{"compound": "bare W(110)", "system": "reaction HfCp2Cl2 → Hf(C5H5)2Cl* + Cl* (HfCp2Cl2 = dichlorobis(cyclopentadienyl)hafnium) at a full inhibitor layer of acetic acid (bound by AcOH → C2H3O2* + ½ H2; 7.4 per nm²), less one molecule per cell,, 1.48 nm² cell, gas at 10 Pa", "method": "transition-state theory on rev-vdW-DF2//r2SCAN+rVV10", "remark": "not checked against measurements; a product has no bond to the surface, and might desorb; from a constrained structure, not a true saddle; the inhibitors move aside, over an unknown barrier; with estimated vibrations", "log10 of the reverse rate constant in s⁻¹ (250 °C)": 2.7}
{"compound": "amorphous Si3N4 with 4.3 NH2 and 4.3 NH per nm²", "system": "reaction C11H19O2* + H2 → Hthd + H* at a full inhibitor layer of 2,2,6,6-tetramethyl-3,5-heptanedione (enol) (bound by Hthd + NH2* → C11H19O2* + NH3; 1.7 per nm²), 1.16 nm² cell, gas at 10 Pa", "method": "transition-state theory on optB88-vdW//r2SCAN+rVV10", "remark": "r2SCAN+rVV10 missed its lab check on layers' densities and losses; crowded by its periodic images; its edge-sharing tetrahedra may be unusually reactive; one patch of a glass that a learned potential made; the slab has a lower form", "log10 of the reverse rate constant in s⁻¹ (250 °C)": -2.2, "log10 of the reaction probability per collision (250 °C)": -22.6}
{"compound": "clean (111) surface of copper", "system": "reaction HfCp(NMe2)3 → C11H22HfN3* + H* (by C-H scission; HfCp(NMe2)3 = (cyclopentadienyl)tris(dimethylamido)hafnium) at a full inhibitor layer of benzenethiol (bound by PhSH → C6H5S* + ½ H2; 5.4 per nm²), less one molecule per cell,, 1.48 nm² cell, gas at 10 Pa", "method": "transition-state theory on optB88-vdW//r2SCAN+rVV10", "remark": "not checked against measurements; a higher saddle may lie on the way; a product has no bond to the surface, and might desorb; a surface atom is drawn up, over an unknown barrier; an unconfirmed saddle; with estimated vibrations", "log10 of the reverse rate constant in s⁻¹ (250 °C)": 0.5}
{"compound": "bare TiN(100) surface", "system": "reaction [C2H3O2]* + Zr(NMe2)4 → NMe2* + [C2H3O2]Zr(NMe2)3* (Zr(NMe2)4 = tetrakis(dimethylamido)zirconium) at a full inhibitor layer of acetic acid (bound by AcOH → C2H3O2* + ½ H2; 5.6 per nm²), 1.78 nm² cell, gas at 10 Pa", "method": "transition-state theory on r2SCAN+rVV10", "remark": "not checked against measurements; a higher saddle may lie on the way; an unconfirmed saddle; with estimated vibrations", "log10 of the reverse rate constant in s⁻¹ (250 °C)": 2.2}
{"compound": "a-SiO₂ with an OH site density of 4.1 sites/nm²", "system": "reaction C5H13O2Si* + H2 → C5H14O2Si + H* at a full inhibitor layer of trimethoxy(propyl)silane (bound by Si(nPr)(OMe)3 + H* → SiC5H13O2* + CH4O; 2.8 per nm²), 1.45 nm² cell, gas at 10 Pa", "method": "transition-state theory on r2SCAN+rVV10", "remark": "this method missed its lab check on layers' densities and losses; one patch of a glass that a learned potential made; the slab has a lower form", "log10 of the reverse rate constant in s⁻¹ (250 °C)": 3.3, "log10 of the reaction probability per collision (250 °C)": -28.3}
{"compound": "bare Mo(110)", "system": "reaction [C4H10N]* + MoCl5 → Cl* + [C4H10N]MoCl4 at a full inhibitor layer of butylamine (bound by BuNH2 → C4H10N* + ½ H2; 5.9 per nm²), 1.54 nm² cell, gas at 10 Pa", "method": "transition-state theory on r2SCAN+rVV10", "remark": "not checked against measurements; each molecule is taken to wait as the bound ion; from a constrained structure, not a true saddle; the top may be a constrained point on the way into the layer; with estimated vibrations", "log10 of the reverse rate constant in s⁻¹ (400 °C)": 0.3, "log10 of the reaction probability per collision (400 °C)": -7.2}
{"compound": "AlN(0001), with NH2 on three in four of the top Al atoms and NH3 on the rest", "system": "reaction N-H* + MoCl5 → N-MoCl4* + HCl, 1.00 nm² cell, gas at 10 Pa", "method": "transition-state theory on rev-vdW-DF2//r2SCAN+rVV10", "remark": "this method missed its lab check on sticking probabilities; a lower path may exist; a proton moves first, over the path's highest saddle; other bonds change too; the polar slab has an unscreened field", "log10 of the reverse rate constant in s⁻¹ (250 °C)": -2.1, "log10 of the reaction probability per collision (250 °C)": -4.6}
{"compound": "bare Ru(0001)", "system": "reaction Ru(chd)(CO)3 → Ru(chd)(CO)2* + CO* (Ru(chd)(CO)3 = tricarbonyl(1,3-cyclohexadiene)ruthenium) at a full inhibitor layer of aniline (bound by aniline → C6H6N* + ½ H2; 1.9 per nm²), 1.57 nm² cell, gas at 10 Pa", "method": "transition-state theory on rev-vdW-DF2//r2SCAN+rVV10", "remark": "not checked against measurements; from a constrained structure, not a true saddle; with estimated vibrations", "log10 of the reverse rate constant in s⁻¹ (250 °C)": 7.3, "log10 of the reaction probability per collision (250 °C)": 0.0}
{"compound": "a-HfO₂ with an OH site density of 6.7 sites/nm²", "system": "reaction O-H* + MoCl5 → O-MoCl4* + HCl at a full inhibitor layer of aniline (bound by aniline + OH* → C6H6N* + H2O; 4.2 per nm²), less one molecule per cell,, 1.19 nm² cell, gas at 10 Pa", "method": "transition-state theory on HSE06-D3(BJ)//r2SCAN+rVV10", "remark": "not checked against measurements; one patch of a glass that a learned potential made; other bonds change too; with estimated vibrations", "log10 of the reverse rate constant in s⁻¹ (400 °C)": 11.0}
{"compound": "a-Al₂O₃ with an OH site density of 7.2 sites/nm²", "system": "reaction O-H* + Mo(NMe2)4 → O-Mo(NMe2)3* + HNMe2 (Mo(NMe2)4 = tetrakis(dimethylamido)molybdenum) at a full inhibitor layer of bis(dimethylamino)dimethylsilane (bound by SiMe2(NMe2)2 + H* → SiC4H12N* + C2H7N; 1.8 per nm²), 1.11 nm² cell, gas at 10 Pa", "method": "transition-state theory on r2SCAN+rVV10", "remark": "not checked against measurements; from a constrained structure, not a true saddle; its electronic state is in doubt; one patch of a glass that a learned potential made; the slab has a lower form; with estimated vibrations", "log10 of the reverse rate constant in s⁻¹ (250 °C)": 12.6}
{"compound": "bare (001) face of TiSi₂ in the C54 structure (Strukturbericht notation)", "system": "reaction Mo(cht)(CO)3 → C10H7MoO3* + H* (by C-H scission; Mo(cht)(CO)3 = tricarbonyl(cycloheptatriene)molybdenum), 1.57 nm² cell, gas at 10 Pa", "method": "transition-state theory on r2SCAN+rVV10", "remark": "this method missed its lab check on sticking probabilities; a lower path may exist; a lower, reacted state exists; other bonds change too; the slab has a lower form", "log10 of the reverse rate constant in s⁻¹ (250 °C)": 9.6, "log10 of the reaction probability per collision (250 °C)": 0.0}
{"compound": "Cu₂O(100) with 5.6 bridging OH per 100 Å² (model for the native oxide on copper)", "system": "reaction Ru(cymene)(chd) → Ru(cymene)* + chd (with one of the surface's OH pulled off it and onto the Ru in the product's settled form; Ru(cymene)(chd) = (1,3-cyclohexadiene)(p-cymene)ruthenium), 1.43 nm² cell, gas at 10 Pa", "method": "transition-state theory on r2SCAN+rVV10", "remark": "this method missed its lab check on sticking probabilities; a higher saddle may lie on the way; a lower path may exist; the saddle may be that of another motion; with estimated vibrations", "log10 of the reverse rate constant in s⁻¹ (250 °C)": 1.4, "log10 of the reaction probability per collision (250 °C)": -19.7}
{"compound": "amorphous MoO3 with 4.1 OH per nm² (a model of molybdenum's native oxide)", "system": "reaction [C4H9O3P]H* + HfCl4 → [C4H9O3P]HfCl3* + HCl at a full inhibitor layer of butylphosphonic acid (bound by BuPO3H2 + OH* → PC4H10O3* + H2O; 3.4 per nm²), 1.46 nm² cell, gas at 10 Pa", "method": "transition-state theory on r2SCAN+rVV10", "remark": "not checked against measurements; a chelated product may be lower; from a constrained structure, not a true saddle; one patch of a glass that a learned potential made; with estimated vibrations", "log10 of the reverse rate constant in s⁻¹ (250 °C)": 10.4}